First-principles data

We ran r2SCAN ΔSCF on r2SCAN+rVV10 geometries on a surface Zr atom (bonded to 6 O, and to O of the adsorbate; 1.3 Å below the adsorbate-free surface's top heavy atom) beside intact adsorbed SiMe3(OEt) on hydroxylated monoclinic ZrO2(-111), with 4.5 bridging OH per nm² (coverage 0.75 per nm²) (remark: its lab check passed, but had no case like this; a bond of the surface opens; less sure for a transition metal in a compound) and found that its core-level Zr 3d5/2 binding-energy shift (relative to the substrate's own line) is 0.42 eV, its initial-state part of the Zr 3d5/2 shift (relative to the substrate's own line) is 0.38 eV and its final-state (screening) part of the Zr 3d5/2 shift (relative to the substrate's own line) is 0.04 eV.
When a Zr atom (in Cl2Zr; bonded to 2 Cl, and to 3 O of the surface) of the adsorbed product of the step O-H* + O-ZrCl3* → (O)2ZrCl2* + HCl (earlier: ZrCl4 binds at O-H and loses Cl as HCl) on surface-hydroxylated (0001) α-Al<sub>2</sub>O<sub>3</sub> (areal density of bridging OH = 15.3 nm⁻²) (θ = 0.73 nm⁻²) is calculated with HSE06 ΔSCF on r2SCAN+rVV10 geometries (remark: not checked against measurements; the product may have lower forms; less sure for a transition metal in a compound), the core-level Zr 3d5/2 binding-energy shift (relative to Zr bonded to 4 Cl in gaseous ZrCl4) is -3.40 eV.
We ran PBEsol ΔSCF on r2SCAN+rVV10 geometries on a Zr atom (in C9H17N2Zr; bonded to 2 N and 5 C, and to 2 N of the surface) of the adsorbed product of the step N-H* + ZrCp(NMe2)3 → N-Zr(C5H5)(NMe2)2* + HNMe2 on AlN (10-10) face with all top aluminum sites singly occupied by NH<sub>2</sub> and all top nitrogen sites singly occupied by hydrogen (θ = 1.08 nm⁻²) (remark: not checked against measurements; the product may have lower forms; less sure for a transition metal in a compound) and found that its core-level Zr 3d5/2 binding-energy shift (relative to Zr bonded to 3 N and 5 C in gaseous ZrCp(NMe2)3) is -1.13 eV.
When a Zr atom (bonded to 4 N, and to F of the surface) of intact adsorbed Zr(NMe2)4 on α-cristobalite SiO2(101) with 4.9 F per nm² (coverage 0.61 per nm²) is calculated with PBEsol ΔSCF on r2SCAN+rVV10 geometries (remark: not checked against measurements; at best metastable, as a reacted form is lower; less sure for a transition metal in a compound), the core-level Zr 3d5/2 binding-energy shift (relative to Zr bonded to 4 N in gaseous Zr(NMe2)4) is 1.15 eV.
We ran HSE06 ΔSCF on r2SCAN+rVV10 geometries on a Zr atom (in C12H33N4Zr; bonded to 4 N, and to 2 O of the surface) of reacted Zr(NEtMe)4 (turned into C12H33N4Zr (with H from the slab, on Ga and O)) on a-InGaZnO<sub>4</sub> (6.9 OH/nm²) (θ = 0.43 nm⁻²) (remark: not checked against measurements; one small patch, and a learned potential made the glass; the surface is metastable, as it has a lower form; other products may be lower; less sure for a transition metal in a compound) and found that its core-level Zr 3d5/2 binding-energy shift (relative to Zr bonded to 4 N in gaseous Zr(NEtMe)4) is 0.23 eV.
We ran PBEsol ΔSCF on r2SCAN+rVV10 geometries on a Zr atom (in C9H17N2Zr; bonded to 2 N and 5 C, and to Si of the surface) of the adsorbed product of the step Si-H* + ZrCp(NMe2)3 → Si-Zr(C5H5)(NMe2)2* + HNMe2 on Si<sub>0.5</sub>Ge<sub>0.5</sub>(100)-(2×1) with the dangling bond of every dimer atom saturated by one H (θ = 0.82 nm⁻²) (remark: not checked against measurements; one random arrangement of the alloy; the product may have lower forms; less sure for a transition metal in a compound) and found that its core-level Zr 3d5/2 binding-energy shift (relative to Zr bonded to 3 N and 5 C in gaseous ZrCp(NMe2)3) is -0.28 eV.
We ran HSE06 ΔSCF on r2SCAN+rVV10 geometries on a Zr atom (bonded to 4 Cl, and to O and F of the surface) of intact adsorbed ZrCl4 on fluorinated monoclinic HfO2(001), with 7.6 bridging F per nm² (coverage 0.95 per nm²) (remark: not checked against measurements; one of several forms of this termination; the surface is metastable, as it has a lower form; less sure for a transition metal in a compound) and found that its core-level Zr 3d5/2 binding-energy shift (relative to Zr bonded to 4 Cl in gaseous ZrCl4) is -1.06 eV.